First-principles data

In2AlP3 (space group Imm2), (010) surface, 12.2 Å thick film
functional: PBEsol
ionization energy: 5.30 eV

Bi2Te2S (space group R-3m), sheet, 2 layers
functional: PBE0@PBE
ionization energy: 5.53 eV